| Crystal | System | Method | Remark | mag. moment on the OH (atomic spheres, 59.66 fs) [μB] | mag. moment on the OH (atomic spheres, 71.66 fs) [μB] | mag. moment on the OH (atomic spheres, 83.66 fs) [μB] |
|---|---|---|---|---|---|---|
| amorphous HfO₂ with 6.7 OH per nm² | recoil ejection of OH from the surface, kick along the outward normal to the group OH as a whole, which has 2 O-Hf bonds to the surface and whose O lies 1.41 Å below the highest atom, 1.19 nm² cell at 0 K, one trajectory after a recoil of 8.147 eV | r²SCAN molecular dynamics | a learned potential made the glass | 0.44 | 0.44 | 0.45 |